V₂NiSi (P4₂/mmc, No. 131) by r2SCAN => highest magnetic moment on any atom 0.57 Bohr magnetons, magnetisation μ0M 0.07 T, modulus of the electron spin polarization P(EF) 0.00 %, FM stabilisation energy against the most favourable competing order -7 meV per magnetic atom
RePtBe₄ (F4̄3m, No. 216) by r2SCAN (remark: the magnetic order is undecided) => highest magnetic moment on any atom 0.22 Bohr magnetons, magnetisation μ0M 0.07 T, modulus of the electron spin polarization P(EF) 11 %, FM stabilisation energy against the most favourable competing order 2 meV per magnetic atom
Be2Mn2Al3Rh5Se16 (P2) by r2SCAN => highest magnetic moment on any atom 4.15 Bohr magnetons, magnetisation μ0M 0.00 T, FM stabilisation energy against the most favourable competing order -30 meV per magnetic atom
Eu₂BN₂Br (R3̄m, No. 166) by r2SCAN (remark: the magnetic order is undecided) => highest magnetic moment on any atom 6.70 Bohr magnetons, magnetisation μ0M 1.31 T, FM stabilisation energy against the most favourable competing order 0.0 meV per magnetic atom
Mo₂O₃ (molybdenum(III) oxide) (Pbcn, No. 60) by r²SCAN+U => highest magnetic moment on any atom 1.69 Bohr magnetons, magnetisation μ0M 0.00 T, FM stabilisation energy against the most favourable competing order -155 meV per magnetic atom
CsAmO₄ (P2₁/c, No. 14) by r2SCAN (remark: the magnetic order is undecided) => highest magnetic moment on any atom 2.21 Bohr magnetons, magnetisation μ0M 0.22 T, FM stabilisation energy against the most favourable competing order 0.0 meV per magnetic atom
Rb₄FeCrO₈ (P2₁/m, No. 11) by r²SCANh (remark: the magnetic order is undecided) => highest magnetic moment on any atom 1.37 Bohr magnetons, magnetisation μ0M 0.09 T, FM stabilisation energy against the most favourable competing order -1 meV per magnetic atom
HfTaMn₃Co₅Sb₅ (Imm2, No. 44) by r2SCAN (remark: the magnetic order is undecided) => highest magnetic moment on any atom 3.88 Bohr magnetons, magnetisation μ0M 0.45 T, modulus of the electron spin polarization P(EF) 99 %, FM stabilisation energy against the most favourable competing order 3.9 meV per magnetic atom